DFT results

transition-state theory with Eckart tunneling on PBE0-D3(BJ)//ωB97X-D3(BJ) gives the gas-phase reaction Si(CH3)2(N(CH3)2)2 + SiH3NHSiH3 → Si(CH3)2(N(CH3)2)(N(SiH3)2) + HN(CH3)2 (second reactant: a molecular model of an imide bridge; surface modeled: silicon nitride) (remark: not checked against measurements) a log10 of the high-pressure-limit rate constant (cm³ molecule⁻¹ s⁻¹) at 100 °C of -32.0, a log10 of the high-pressure-limit rate constant (cm³ molecule⁻¹ s⁻¹) at 200 °C of -28.8, a log10 of the high-pressure-limit rate constant (cm³ molecule⁻¹ s⁻¹) at 300 °C of -26.7 and a log10 of the high-pressure-limit rate constant (cm³ molecule⁻¹ s⁻¹) at 400 °C of -25.1.
r2SCAN predicts that interstitial Cl in a non-crystalline In-Ga-Zn mixed oxide (In:Ga:Zn = 4:1:1 by moles of metal) (at a site where it rests at charge -1 as a chloride ion, with Cl bonded to Zn at 2.31 Å, Zn at 2.52 Å, In at 2.63 Å, Fermi level at the conduction band minimum, against ½Cl2) (remark: a learned potential made the glass; not checked against measurements; one site in one model; includes a lasting rearrangement of the glass) has an energy of formation for charge state -1 of -0.85 eV.
HSE06 predicts that interstitial Ir in alpha-quartz SiO2 (P3221) (in its lowest form at each charge) (remark: not checked against measurements) has a (0/+1) CTL above the VBM of 4.01 eV, a linear pressure coefficient of ε(+1/0) − E<sub>VBM</sub> of 65 meV/GPa and a d[E<sub>C</sub> − ε(+1/0)]/dP of 40 meV/GPa.
r2SCAN + spin-orbit coupling predicts that A15 Ta<sub>3</sub>Sb (cell and coordinates from the r²SCAN meta-GGA) has a specific Sharvin conductance, (001) plane of 0.148 ×10¹⁵ S/m², a specific Sharvin conductance, (110) plane of 0.152 ×10¹⁵ S/m² and a specific Sharvin conductance, (111) plane of 0.161 ×10¹⁵ S/m².
r2SCAN predicts that oxygen vacancy near the a-Al<sub>2</sub>O<sub>3</sub>/a-InGa<sub>3</sub>Zn<sub>2</sub>O<sub>8</sub> interface (interface 1, depth 4.9 Å into a-InGa<sub>3</sub>Zn<sub>2</sub>O<sub>8</sub>, CN(Ga) = 1, CN(In) = 1, CN(Zn) = 1, Fermi energy at the a-InGa<sub>3</sub>Zn<sub>2</sub>O<sub>8</sub> VBM, molecular O<sub>2</sub> as reference) (remark: one site in one model; a lower structure may be missing; not checked against measurements) has a formation energy for a defect charge of +2 of 0.10 eV.
rev-vdW-DF2//r2SCAN+rVV10 gives the reaction [C6H13S]* + Ru(tmm)(CO)3 → [C6H13S]Ru(tmm)(CO)2* + CO (Ru(tmm)(CO)3 = tricarbonyl(trimethylenemethane)ruthenium) at a full inhibitor layer of hexanethiol (bound by HexSH → C6H13S* + ½ H2; 5.7 per nm²) on bare Ru(0001) (1.57 nm² cell) (remark: not checked against measurements; a spectator ligand has slipped on or left its metal) a reaction energy from the separated reactants to the adsorbed products of 1.18 eV and an E(separated products) − E(separated reactants) of 2.50 eV.
transition-state theory on rev-vdW-DF2//r2SCAN+rVV10 predicts that the reaction O-H* + MoO2Cl2 → O-MoOCl2(OH)* on a-HfO<sub>2</sub> with a surface OH coverage of 6.7 per nm² (supercell area 1.19 nm², p<sub>gas</sub> = 10 Pa) (remark: this method missed its lab check on sticking probabilities; a higher saddle may lie on the way; one patch of a glass that a learned potential made; the product can fall back, so it assumes a further step that takes 1 s; with estimated vibrations) has a log10(net TOF / s⁻¹) at 150 °C, without competing reactions of -2.2, a log10(net TOF / s⁻¹) at 250 °C, without competing reactions of -2.4, a log10(net TOF / s⁻¹) at 350 °C, without competing reactions of -4.1 and a log10(net TOF / s⁻¹) at 450 °C, without competing reactions of -5.5.
HSE06 predicts that the complex formed by an O atom occupying an As lattice site and antisite As on the Ga sublattice (OAs–AsGa) in gallium arsenide (most favourable atomic arrangement for each defect charge) has a minimum principal component of the elastic dipole tensor, charge state +1, Fermi level at the valence band maximum (positive for expansion) of -14.0 eV, a median eigenvalue of P<sub>ij</sub> for q = +1 and E<sub>F</sub> = E<sub>v</sub> (positive = lattice expansion) of -14.0 eV and a most positive principal value of the elastic dipole tensor for charge state +1, Fermi level pinned at the VBM (positive for an expansive defect) of 5.8 eV.
HSE06 ΔSCF on r2SCAN geometries gives an In atom (neighbours O at 2.07, 2.11, 2.13, 2.21, 2.24 and 2.35 Å; nearest metal Zn at 3.06 Å; 2.6 Å from the defect) at interstitial H (charge +1; as a hydroxyl; nearest metals Zn at 2.3 Å, In at 2.6 Å, In at 2.6 Å, Zn at 2.6 Å and In at 2.9 Å) in amorphous InZnO_x (In/Zn = 2/1) (remark: not checked against measurements; a learned potential made the glass; without the cell's charged background, about 0.2 eV higher per unit of positive charge) an indium 3d core-level binding energy minus its mean value in the film without defects of -0.24 eV.
r2SCAN+rVV10 gives the reaction Ru(tmm)(CO)3 → C7H5O3Ru* + H* (by C-H scission; Ru(tmm)(CO)3 = tricarbonyl(trimethylenemethane)ruthenium) at a full inhibitor layer of aniline (bound by aniline → C6H6N* + ½ H2; 2.0 per nm²) on W(110) (clean surface) (supercell area of 1.48 nm²) a q<sub>B</sub>(reacting C, TS) from Bader charge analysis of -0.60 e and a q<sub>B</sub>(reacting H, TS) from Bader charge analysis of -0.11 e.
rev-vdW-DF2 predicts that MoO2Br adsorbed on Si-terminated tetragonal MoSi2(112) (remark: this method missed its lab check on binding energies; the surface itself rearranges) has a harmonic Gibbs free energy of adsorption at 10 Pa and 200 °C of -3.39 eV, a harmonic Gibbs free energy of adsorption at 10 Pa and 300 °C of -3.09 eV and a harmonic Gibbs free energy of adsorption at 10 Pa and 400 °C of -2.79 eV.
RPBE on rescaled r2SCAN geometries gives an excess carbon atom in a-WSi<sub>2</sub> (in one cell, at the most stable site, with nearby atoms Si 1.87, Si 1.93, Si 1.98, Si 1.99, Si 1.99 Å away, without zero-point energy) (remark: not checked against measurements; a learned potential made the glass) a solution energy at the most stable site (per atom, from diamond) of 0.69 eV.
transition-state theory on ωB97M-V//PBE0-D3(BJ) with Lindemann falloff predicts that the gas-phase reaction Al(acac)I2 → Al(CH3)I2 + CH3C(O)CHCO (acac: acetylacetonate) (remark: this method missed its lab check on main-group rates; the saddle lies below the separated products; a bond opens before this saddle, over an unknown barrier) has a log10 of the upper limit to the rate constant in s⁻¹ at 300 °C in 100 Pa of N<sub>2</sub> of -12.4.
transition-state theory on rev-vdW-DF2//r2SCAN+rVV10 gives the etch step *AlCl + HCl(g) → *AlCl-Cl + H (on 1 O) (HCl splitting its H-Cl bond; once the site has reacted with 1 HCl) on clean (0001) facet of α-Al<sub>2</sub>O<sub>3</sub> (cell area 1.37 nm²) (remark: not checked against measurements; a barrierless path may exist) a log10 of the rate per vacant site in s⁻¹ for barrier crossing from the gas phase, 1 Torr and 250 °C of 2.3, a log10 of the rate per vacant site in s⁻¹ for barrier crossing from the gas phase, 1 Torr and 600 °C of 2.3, a log10(k/s⁻¹) from the adsorbed state at 25 °C of -0.9, a log10(k/s⁻¹) from the adsorbed state at 250 °C of 4.7 and a log10(k/s⁻¹) from the adsorbed state at 600 °C of 7.7.
PBEsol gives LuNi<sub>4</sub>As<sub>2</sub> (P4<sub>2</sub>/mnm) (cell and coordinates from the r²SCAN meta-GGA) a specific Sharvin conductance, (001) plane of 0.562 ×10¹⁵ S/m², a specific Sharvin conductance, (100) plane of 0.340 ×10¹⁵ S/m², a specific Sharvin conductance, (110) plane of 0.353 ×10¹⁵ S/m², a specific Sharvin conductance, (101) plane of 0.527 ×10¹⁵ S/m² and a specific Sharvin conductance, (111) plane of 0.503 ×10¹⁵ S/m².
r2SCAN + Boltzmann transport with a constant mean free path predicts that TaFeP (Pnma) (r2SCAN structure, axes b < a < c) (remark: this method missed its lab check; the bands' parts of the mean Hall coefficient nearly cancel, so unequal scattering could change even its sign) has a 295 K Hall concentration (unsigned, from the mean Hall coefficient) of 1.95 ×10²² cm⁻³ and a μ<sub>H</sub>(295 K) per nm of mean free path of 0.834 cm²/Vs.
r2SCAN predicts that the hop of a host Ag atom into an adjacent Ag vacancy in silver (Fm-3m) (2.9 Å hop along (0, 0.5, 0.5) in fractional coordinates) (remark: not checked against measurements) has a forward hop barrier of 0.60 eV.
RPBE//rev-vdW-DF2 predicts that splitting of chemisorbed CH<sub>3</sub>CCH into adsorbed CH<sub>3</sub>CC and a hydrogen adatom on Si-terminated CoSi<sub>2</sub>(111) (remark: a much lower path may exist) has an activation energy from the adsorbed reactant of 1.65 eV and an E<sub>TS</sub> relative to the gas-phase reactant of 0.14 eV.
CCSD(T)//PBE0-D3(BJ) predicts that the gas-phase reaction Ti(NMe2)4(PH3) → Ti(NMe2)4 + PH3 (remark: not checked against measurements; a ligand is only loosely held) has an enthalpy of bond dissociation at 298 K of 11.7 kJ mol⁻¹.
RPBE//rev-vdW-DF2 gives SiBr<sub>3</sub>CH<sub>3</sub>* → SiBr<sub>2</sub>CH<sub>3</sub>* + Br* on Si-terminated TiSi(210) (b < c < a) an E<sub>TS</sub> relative to the gas-phase reactant of 0.50 eV.
r2SCAN predicts that C-substituted Pca2₁ HfO<sub>2</sub>, 3.12% of cation sites (σ = 0, Hf<sub>31</sub>CO<sub>64</sub> SQS (one configuration), homogeneous P reversal through P4_2/nmc) (remark: not checked against measurements; the tetragonal structure is distorted) has a polarization switching barrier of 104.1 meV per formula unit, an energy difference between the reversed and initial states at fixed dopant positions of 0.0 meV per formula unit and a spontaneous polarisation along c, taken as half the switched charge of 50.1 μC/cm2.
HSE06 predicts that F substitutional at the S site of freestanding single-layer 1T-HfS<sub>2</sub> (remark: such sites, shapes and spins missed their lab check) has a total spin moment, charge state +1 of 0.0 μB, a distance from F to the nearest Hf atom, charge state q = +1 of 2.34 Å and a Bader partial charge on the F atom, cell charge +1 of -0.84 e.
ωB97M-V//ωB97X-D3(BJ) predicts that the gas-phase dissociation Si(tBu)F3⁺ → Si(tBu)F2⁺ + F (remark: not checked against measurements) has an energy change on dissociation at 0 K of 4.34 eV.
PBEsol on rescaled r2SCAN geometries predicts that an unsupported nanowire of diameter 0.8 nm with its axis along [100], made of copper dialuminide (I4/mcm) (wire stoichiometry Al<sub>14</sub>Cu<sub>7</sub>, 21 atoms in the 1D unit cell, temperature 300 K, axial current flow) (remark: not checked against measurements) has a Sharvin conductance of 5.00 G₀, an area-normalized ballistic conductance of 0.766 ×10¹⁵ S/m², a per-area ballistic conductance ratio (G/A)/(G/A)_bulk of 0.803 and a bulk-normalized conductivity (CRTA, same τ as bulk) of 0.594.